[ωB97X-D3(BJ)] gaseous SnF2(NH2)2⁺, doublet, cation of: diamidodifluorotin: zero-point vibrational energy (ZPVE) = 1.463 eV
[DD-PBE0 on HSE06 geometries] elemental silicon, defect pair of interstitial F and a substitutional Zn dopant, charge +1, spin 1, about Cs symmetry, nucleus: Si with 4 Si at 2.34 to 2.36 Å, 5.76 Å from the atom with the most spin (remark: the ground state is unsure; not fully relaxed; sensitive to the k-mesh): spin density integrated over the atom's Voronoi cell = 0.014 electrons
[r2SCAN + Boltzmann transport] titanium(III) nitride (remark: this method missed its lab check; the mean free path is too short for Boltzmann transport to be reliable): ρph(295 K) = 16.4 μΩ·cm, ρph(373 K) = 22.2 μΩ·cm, ρph(673 K) = 42.7 μΩ·cm
[transition-state theory on HSE06-D3(BJ)//r2SCAN+rVV10] amorphous SiO2 film surface with an areal OH density of 4.1/nm², reaction O-H* + Si2Cl6 → O-Si(SiCl3)Cl2* + HCl at a full inhibitor layer of (dimethylamino)trimethylsilane (bound by SiMe3(NMe2) + H* → SiC3H9* + C2H7N; 2.8 per nm²), cell footprint 1.45 nm², gas pressure set to 10 Pa (remark: not checked against measurements; one patch of a glass that a learned potential made; the slab has a lower form; with estimated vibrations): log10 of the net rate per site in s⁻¹ at 250 °C, ignoring competing reactions = -21.3, log10 of the net rate per site in s⁻¹ at 400 °C, ignoring competing reactions = -16.9, log10 of the net rate per site in s⁻¹ at 550 °C, ignoring competing reactions = -14.1
[HSE06 hybrid DFT] P21/c monoclinic phase of HfO2 with N dopants at 9.38% of anion sites and charge-neutralizing O vacancies at 4.69% of sites, Hf32O55N6 supercell, zero stress: direction-averaged clamped-strain static permittivity = 18.1, smallest eigenvalue of the static εr tensor at zero strain change = 16.1, intermediate principal static dielectric constant at constant strain = 18.4, maximum principal value of the clamped static dielectric tensor (constant strain) = 19.6
[r2SCAN meta-GGA] InGaZnO4 quenched into the amorphous state at 270 K ps⁻¹, Ga atom (bonded to 5 O; to 4 O without the defect; 3.24 Å from the defect) at interstitial H (charge -1; as a hydroxyl; nearest metals Zn at 2.3 Å, In at 2.5 Å, In at 2.6 Å, In at 2.7 Å and In at 2.9 Å) (remark: not checked against measurements; a learned potential made the glass; metals trap two of the electrons, and in HSE06 such forms are almost never as stable as charge +1; without the cell's charged background, about 0.2 eV higher per unit of positive charge; with the core hole its sign may differ): ΔEB(Ga 1s, initial state) with respect to the pristine-film Ga average = 0.50 eV, ΔEB(Ga 1s, initial state) with respect to the same site in the defect-free cell = -0.10 eV
[r2SCAN meta-GGA] Mo on Ti sites of the (011) twin boundary in the C54 polymorph of TiSi2, solute coverage 0.88 nm⁻², axes a < b < c (remark: not checked against measurements; the solute's site lies off the boundary plane): E_seg (best site, relative to the matching site in bulk TiSi2, negative if bound) = 0.06 eV
[HSE06 hybrid DFT] cassiterite (tin(IV) oxide), Sn vacancy, charge -2, spin 1, about Ci symmetry, nucleus: Sn with 6 O at 2.04 to 2.07 Å, 3.96 Å from the atom with the most spin, mean of 2 alike (remark: this charge is never the stable one; the isotropic part lacks core polarization): principal ¹¹⁹Sn hyperfine coupling constant of smallest magnitude = 9.26 MHz, A(¹¹⁹Sn) principal value (middle in magnitude) = 9.86 MHz, tin-119 hyperfine tensor eigenvalue with the largest absolute value = 10.0 MHz
[r2SCAN+rVV10] H2Se adsorption complex on clean Rh(111), molecularly adsorbed at 1.01 per nm² (remark: this method missed its lab check; at best metastable, as a reacted form is lower in r2SCAN+rVV10): adsorption energy (negative if bound) = -1.25 eV
[transition-state theory on rev-vdW-DF2//r2SCAN+rVV10] bare Ru(0001), reaction Co(C5H5)(CO)* → Co(C5H5)* + CO* (further dissociation; following CoCp(CO)2 → Co(C5H5)(CO)* + CO*; the grafted Co is bonded to three Ru of the surface), 1.01 nm² cell (remark: not checked against measurements; a structure isn't fully relaxed; its electronic state is in doubt): decadic logarithm of the kinetic constant for passing over the barrier, k in s⁻¹, at 100 °C = 7.7, decadic logarithm of the kinetic constant for passing over the barrier, k in s⁻¹, at 200 °C = 8.8, decadic logarithm of the kinetic constant for passing over the barrier, k in s⁻¹, at 300 °C = 9.6, decadic logarithm of the kinetic constant for passing over the barrier, k in s⁻¹, at 400 °C = 10.1
[rev-vdW-DF2 on r2SCAN+rVV10 geometries] one Au adatom on unsupported monolayer 1H-MoS2 with both S sites of one vertical column occupied by O (remark: not checked against measurements): permeation barrier across the sheet, referenced to the landing site = 5.57 eV
[r2SCAN+rVV10 with HSE06 band edges] trigonal Te (P3121), interstitial Ta (remark: an unsure finite-size correction; a lower state may be missing; spin-orbit coupling matters here, and is left out; less sure for a partly filled d or f shell; a charge may not be stable; this method missed its lab check): (2+/3+) CTL above the VBM = 0.19 eV, (2+/3+) CTL below the CBM = 0.42 eV, (+/2+) CTL above the VBM = 0.40 eV, (+/2+) CTL below the CBM = 0.21 eV, (0/+) CTL above the VBM = 0.45 eV, (0/+) CTL below the CBM = 0.17 eV
[r2SCAN+rVV10] Si36O75H6 model of amorphous SiO2 with a 1:6 OH-to-Si ratio, one triplet O2 molecule, guest stationary in the most stable position of one cell, its centre 3.07 Å from the nearest atom of the empty glass, nearest guest–host pair O–H at 2.84 Å (remark: the glass is a bond-switching model; the search can miss sites where the gas takes an electron or reacts): highest harmonic frequency of the guest (host atoms fixed) = 1630 cm-1, guest harm. vib. freq. (2nd highest, glass fixed) = 100 cm-1, 3rd highest harmonic frequency of the guest (host atoms fixed) = 90 cm-1, 4th highest harmonic frequency of the guest (host atoms fixed) = 90 cm-1, 5th highest harmonic frequency of the guest (host atoms fixed) = 70 cm-1, 6th highest harmonic frequency of the guest (host atoms fixed) = 30 cm-1
[rev-vdW-DF2 on r2SCAN+rVV10 geometries] amorphous silicon oxyfluoride (SiOF) whose F atomic fraction is 7% (represented by Si36F8O68), one H2 molecule, in one cell's bottleneck window, ringed by 8 silicon and 8 oxygen atoms, centered 1.83 Å from the nearest atom of the unperturbed matrix, closest approach 2.09 Å between hydrogen and fluorine (remark: not checked against measurements; the glass is a bond-switching model): permeation activation energy EP (maximum along the most favorable pathway through the glass, measured from the free gas) = 0.40 eV, activation energy for diffusion, from the most stable site to the top of the easiest path through the glass = 0.53 eV
[HSE06 hybrid DFT] wurtzite AlN (P63mc), vacancy of Al, charge -1, spin 1, about Cs symmetry, nucleus: Al with 4 N at 1.87 to 1.93 Å, 1.87 Å from the atom with the most spin, mean of 2 alike (remark: the isotropic part lacks core polarization): ²⁷Al principal hyperfine constant Aii (smallest in magnitude) = -12.8 MHz, intermediate-magnitude principal component of A(²⁷Al) = -14.2 MHz, largest-magnitude principal value of the ²⁷Al hyperfine tensor = -14.4 MHz
[transition-state theory on HSE06-D3(BJ)//r2SCAN+rVV10] amorphous Al2O3 with 7.2 OH per nm², reaction O-H* + Hf(NO3)4 → O-Hf(NO3)3* + HNO3, 1.11 nm² cell, gas at 10 Pa (remark: r2SCAN+rVV10 missed its lab check on sticking probabilities; includes a surface proton's move; one patch of a glass that a learned potential made; other bonds change too; the slab has a lower form): Arrhenius activation energy for reaction from the adsorbed state (250 °C) = 1.06 eV, log10 of the forward rate constant from the adsorbed state (s⁻¹) at 250 °C = 2.7